DFT results

wurtzite AlN [P63mc], Cr on Al's site, charge +1, spin 1, about C3v symmetry | DD-PBE0 on HSE06 geometries | net unpaired spin on all aluminum atoms combined: 0.06 electrons | net unpaired spin on all chromium atoms combined: 1.99 electrons | net unpaired spin on all nitrogen atoms combined: -0.05 electrons
θ-Al$_{2}$O$_{3}$ [C2/m, #12], N incorporated on the O sublattice adjacent to Si incorporated on the Al sublattice (NO–SiAl), charge +1, spin 1/2, on the Al site with 4 O at a mean 1.77 Å and the O site with 3 Al at a mean 1.79 Å, about C1 symmetry | PBEsol on HSE06 geometries | net unpaired spin on all aluminum atoms combined: 0.00 electrons | net unpaired spin on all nitrogen atoms combined: 0.73 electrons | net unpaired spin on all oxygen atoms combined: 0.26 electrons | net unpaired spin on all silicon atoms combined: 0.01 electrons